DFT results

| Formula | Space group | System | Theory | Remark | Result |
|---|---|---|---|---|---|
| CsRbO2Cl | Cm | - | HSE06 | - | Debye temperature from elastic wave velocities 152.8 K |
| Hf2CB | I41/amd | - | r2SCAN | - | formation enthalpy -0.80 eV/atom |
| NbRh₂Zn | I4/mmm, tetragonal | - | r2SCAN | - | average volume per atom 14.6 Å³ per atom |
| AlB₂P₃ | P3m1, trigonal | P = 12 GPa | r2SCAN | - | volume strain εV -7.908 % |
| ordered In₀.₇₅Ga₀.₂₅Se₀.₇₅S₀.₂₅ | Cm, monoclinic | uniaxially strained by +0.5% along [001] | rVV10 | without LO-TO splitting | highest-frequency Γ mode without LO–TO splitting 262 1/cm |
| TaAu | P4/mmm | - | EAM (force field) | doubtful: it relaxed to a cell whose proportions differ from the given one's by over 8% | average volume per atom 17.9 Å³ per atom |
| CaPdGeSi₂ | I4mm, tetragonal | - | PET-OMat-S (machine-learned potential) | - | c11 86.16 GPa; c12 85.96 GPa; c13 66.99 GPa; c33 145.5 GPa; c44 32.70 GPa |
| HfPtSn2S8 | C2/m | - | PBEsol | - | Debye temperature from elastic wave velocities 260.4 K |
| hexagonal GaP | - | - | HSE06 | doubtful: it includes the strain energy of another functional's geometry | E − EZB 9.47 meV/atom |
| ordered Zr₂CS₀.₅Se₀.₅ | P6̄m2, hexagonal | - | HSE06 | - | c33 330.6 GPa; c44 143.2 GPa; Poisson's ratio (Hill) 0.212; aggregate compressional wave velocity VP 7.097 km/s; transverse acoustic velocity vT in polycrystalline form 4.292 km/s; Debye temperature from elastic wave velocities 563.5 K |
| Al₆CuNi₅ | Immm, orthorhombic | - | r2SCAN | - | formation enthalpy -0.46 eV/atom |
| CsCo2P2 | I4/mmm | - | r2SCAN | - | formation enthalpy -0.59 eV/atom |
| SrMg2PAs | P3m1 | - | r2SCAN | - | min. optical phonon freq. at Γ (imag. as negative) 116.0 1/cm; lattice thermal conductivity (κxx + κyy + κzz)/3 at room temperature 6.729 W/m-K; κL perpendicular to c at room temperature 7.309 W/m-K; phonon thermal conductivity along the c-axis at room temperature 5.567 W/m-K; Tr(κL)/3 at room temperature with zero isotopic mass variance 6.824 W/m-K |
| Cs₂SrCdCl₆ | Fm3̄m, cubic | -1.6% equibiaxial strain in (110) | PBEsol+D3 | - | computed energy band gap 4.37 eV |
| Au2HgGeTe4 | I-42m | - | SevenNet-0 (machine-learned potential) | - | GH 6.50 GPa; isotropic Young's modulus in the Voigt–Reuss–Hill (VRH) scheme 18.59 GPa; c11 50.62 GPa; c12 41.86 GPa; c13 41.52 GPa; c33 49.58 GPa |
| Au5Cu | P4/mmm | - | TM | - | average DOS within approximately ±0.2 eV of the Fermi level 0.269 states/eV per atom |